{"compound": "clean (0001) surface of ruthenium", "system": "reaction Hf(NEtMe)4 → Hf(NEtMe)3* + NEtMe* (Hf(NEtMe)4 = tetrakis(ethylmethylamido)hafnium) at a full inhibitor layer of acetic acid (bound by AcOH → C2H3O2* + ½ H2; 7.6 per nm²), less one molecule per cell,, surface cell area 1.57 nm², p = 10 Pa", "method": "transition-state theory on rev-vdW-DF2//r2SCAN+rVV10", "remark": "not checked against measurements; from a constrained structure, not a true saddle; the final products' energy is unknown; with estimated vibrations", "log10(r_net / s⁻¹) per site at 150 °C, competing reactions neglected": -47.2, "log10(r_net / s⁻¹) per site at 250 °C, competing reactions neglected": -39.6, "log10(r_net / s⁻¹) per site at 350 °C, competing reactions neglected": -34.3}
{"compound": "isolated neutral Sr–Cd atom pair", "system": "zero of energy at infinitely separated atoms, lowest electronic state obtained", "method": "scalar-relativistic CCSD(T)", "remark": "not checked against measurements", "pair interaction energy at an interatomic distance of 1.8 Å [eV]": 12.50, "pair interaction energy at an interatomic distance of 2 Å [eV]": 7.240, "pair interaction energy at an interatomic distance of 2.2 Å [eV]": 4.404, "pair interaction energy at an interatomic distance of 2.4 Å [eV]": 2.656, "pair interaction energy at an interatomic distance of 2.6 Å [eV]": 1.545, "pair interaction energy at an interatomic distance of 2.8 Å [eV]": 0.868}
{"compound": "polar orthorhombic (Pca21) ZrO2 with La on 6.25% of the cation sites and W on 3.12% of the cation sites", "system": "stress-free, one quasi-random Zr29La2WO64 cell", "method": "DFT-HSE06", "remark": "not checked against measurements", "theoretical band gap (counting any defect levels) [eV]": 4.29}
{"compound": "insertion ScCl3(g) + SiF2(g) → Sc(SiClF2)Cl2(g)", "method": "collision-limit rate theory on ωB97M-V//ωB97X-D3(BJ)", "remark": "this method missed its lab check on rates; no saddle was found, and the real rate may be far lower; one step's saddle wasn't found in DFT; may be far slower at low pressure; the bond is only partly broken in the product", "upper-bound log₁₀[k∞(100 °C)/(cm³ molec⁻¹ s⁻¹)]": -9.5, "upper-bound log₁₀[k∞(200 °C)/(cm³ molec⁻¹ s⁻¹)]": -9.4, "upper-bound log₁₀[k∞(300 °C)/(cm³ molec⁻¹ s⁻¹)]": -9.4, "upper-bound log₁₀[k∞(400 °C)/(cm³ molec⁻¹ s⁻¹)]": -9.6}
{"compound": "bond scission of adsorbed CF3C(O)CCOH that gives CF3C(O)CCO* and H* on iridium (211)", "method": "harmonic transition-state theory on rev-vdW-DF2", "remark": "this method missed its lab check on barriers", "200 °C forward rate constant, log10(k/s⁻¹)": 6.6, "300 °C forward rate constant, log10(k/s⁻¹)": 7.8, "400 °C forward rate constant, log10(k/s⁻¹)": 8.6, "log10 of the reverse rate constant in s⁻¹ at 300 °C, per site at unit coverages": 2.8, "log10 of the probability of reaction per surface impingement from the gas at 300 °C": 0.0}
{"compound": "shorted FeCAP made of (001)-oriented Pca21 Hf0.5Zr0.5O2 and Mo(110) electrodes", "system": "8 cation layers thick, ordered alloy, bcc Mo strained to match the film, abrupt interfaces, single domain, polarization relative to cubic fluorite, 1/2 extra H per outermost cation at the top interface, P pointing toward that interface", "method": "RPBE on r2SCAN+rVV10 geometries", "remark": "not checked against measurements; includes any change in the interface's reconstruction", "energy change from the stoichiometric interface (relative to H2 at 0 K, uncorrected) [eV per H added]": -0.48}
{"compound": "gas-phase reaction GeH3(OiPr) → GeH3(OH) + propene", "method": "ωB97M(2)//PBE0-D3(BJ)", "remark": "not checked against measurements", "reaction enthalpy ΔHr at T = 298 K [kJ mol⁻¹]": 63.7}
{"compound": "GaN", "system": "magnesium hopping between interstitial positions, path: the lowest for long-range travel, charge +2", "method": "DFT-r2SCAN", "remark": "not checked against measurements", "migration energy [eV]": 2.04}
{"compound": "(100) facet of LiF", "system": "reaction Li(HCOO)* → Li vacancy + Li(HCOO)(g) at a top Li atom (originally bonded to 5 F), 1.18 nm^2 surface supercell", "method": "r2SCAN+rVV10", "remark": "not checked against measurements", "etch product desorption energy [eV]": 3.15}
{"compound": "amorphous oxide with a metal composition of In:Ga:Zn = 2:1:1", "system": "In atom (bonded to 6 O; 3.88 Å from the defect) at interstitial H (charge -1; as a hydroxyl; nearest metals Zn at 2.5 Å, Zn at 2.6 Å, Ga at 2.7 Å, In at 2.8 Å and Ga at 3.0 Å)", "method": "DFT-r2SCAN", "remark": "not checked against measurements; a learned potential made the glass; the structure isn't a minimum in HSE06; metals trap two of the electrons, and in HSE06 such forms are almost never as stable as charge +1; includes a lasting rearrangement of the glass; without the cell's charged background, about 0.2 eV higher per unit of positive charge; with the core hole its sign may differ", "ΔEB(In 1s, initial state) with respect to the pristine-film In average [eV]": 0.40, "defect-induced initial-state shift in the In 1s binding energy of the same atom [eV]": -0.10}
{"compound": "SiO2/4H-SiC (polar faces, model 2)", "system": "Si dangling bond (backed by three C) (charge +1; 1.1 Å into the 4H-SiC from the interface at the Si face (0001) of 4H-SiC; nearest its centre are Si at 0.0 Å, C at 1.8 Å and C at 1.8 Å) in a stack", "method": "PBEsol on HSE06 geometries", "remark": "atoms' shifts narrowly missed their lab check; one small model of the interface", "initial-state contribution to the defect-induced Si 2p binding-energy shift of an atom 0.0 Å from the defect's center [eV]": 1.92, "defect-induced initial-state C 1s binding-energy shift averaged over 2 atoms 1.8 Å from the defect center (lower-valued of 2 site types at that distance) [eV]": 0.93, "defect-induced C 1s core-level binding energy shift (initial-state approximation, single atom at 1.8 Å from the defect centre, higher-valued of 2 groups there) [eV]": 0.99, "initial-state contribution to the defect-induced C 1s binding-energy shift of an atom 2.7 Å from the defect's center [eV]": 0.80, "defect-induced Si 2p core-level binding energy shift (initial-state approximation, mean of 3 atoms at 2.8 Å from the defect centre) [eV]": 0.72, "defect-induced Si 2p core-level binding energy shift (initial-state approximation, mean of 3 atoms at 3.1 Å from the defect centre) [eV]": 0.50}
{"compound": "Si at the Ru/TiN coincidence phase boundary, (0001) plane of Ru against the N-terminated (111) plane of TiN", "system": "1 solute per 1.01 nm², 16:13 surface unit cell match, twist angle 13.9°, TiN strain 0.3% and 0.3%", "method": "RPBE", "remark": "not checked against measurements; an idealized interface, with no sites tried inside the TiN", "minimum segregation energy over all sites, relative to a substitutional site in bulk Ru (negative if bound) [eV]": -0.54}
{"compound": "Si2N2O", "space_group": "Cmc2_1", "system": "germanium substitutional on silicon, charge -1, spin 1/2, about C1 symmetry, nucleus: Ge with 1 O at 1.89 Å and 3 N at 1.89 to 1.95 Å, part of the defect and with the most spin", "method": "DD-PBE0 on HSE06 geometries", "remark": "this charge is never the stable one; the isotropic part lacks core polarization", "isotropic hyperfine coupling A_iso of the ⁷³Ge nucleus [MHz]": -774, "⁷³Ge axial hyperfine parameter b (defined by A∥ = a + 2b) [MHz]": -11.6}
{"compound": "the reaction Hf(NH2)Cl* → HfCl* + NH2* on Hf/N-terminated HfN(100)", "method": "rev-vdW-DF2", "remark": "this method missed its lab check; the program warned about an electronic state", "activation energy from the adsorbed reactant [eV]": 1.55}
{"compound": "corundum-type Ga2O3", "system": "sodium substitutional on gallium, charge state -2, free-carrier scattering neglected, directionally averaged", "method": "PBEsol (partly with r2SCAN force constants) + T-matrix and Boltzmann transport", "remark": "the same calculation in r2SCAN missed its lab check on dopants that give free carriers; the defect's scattering is probably a little low", "lattice contribution to the thermal conductivity at room temperature with 1 × 10¹⁷ defects per cm³ [W/(m·K)]": 15.3, "lattice thermal conductivity at room temperature for a defect concentration of 1 × 10¹⁸ cm⁻³ [W/(m·K)]": 15.2, "lattice thermal conductivity (LTC) with 1 × 10^19 defects/cm^3 at room temperature [W/(m·K)]": 15.1, "κph (T = 300 K, N_def = 1 × 10²⁰ cm⁻³) [W/(m·K)]": 14.2, "phonon heat conductivity for 1 × 10²¹ defects per cubic centimeter at room temperature [W/(m·K)]": 9.99}
{"compound": "O-deficient site (V_O) with added H close to the a-HfO2/a-In2O3 interface", "system": "d_int = 2.0 Å (in a-HfO2, from interface #1)", "method": "DFT-HSE06", "remark": "one site in one model; one charge is only metastable; the passivant doesn't stay bonded at the defect; this method missed its lab check", "(+3/+1) charge transition level above the a-In2O3 VBM [eV]": 3.03}